Computed values

Formula & System & Theory & Remark & Result \\
\hline
amorphous InGaZnO4 (cooled at 270 K/ps) & O atom (of a hydroxyl; neighbours In at 2.12 Å (which has 6 O), In at 2.30 Å (6 O), In at 2.41 Å (4 O); H at 1.022 Å; 1.02 Å from the defect) at interstitial H (charge -1; as a hydroxyl; nearest metals Zn at 2.6 Å, In at 2.7 Å, In at 2.7 Å, In at 2.7 Å and In at 2.9 Å) & r2SCAN & such values missed their lab check; a learned potential made the glass; it may ionize in a larger cell; metals trap two of the electrons, and in HSE06 such forms are almost never as stable as charge +1 & ¹⁷O quadrupole coupling C_Q (eQV_zz/h) -3.49 MHz; electric field gradient asymmetry parameter 0.49 \\
amorphous oxide with a metal composition of In:Ga:Zn = 2:1:1 & O atom (bonded to 2 In and 1 Zn; 3.73 Å from the defect) at an O vacancy (charge 0; the missing O was bonded to 1 In, 1 Ga and 1 Zn; nearest metals Ga at 1.4 Å, In at 1.8 Å, Zn at 2.0 Å, In at 3.6 Å and In at 3.8 Å) & LAK on r2SCAN geometries & such values missed their lab check; a learned potential made the glass & ¹⁷O quadrupole coupling C_Q (eQV_zz/h) 4.49 MHz \\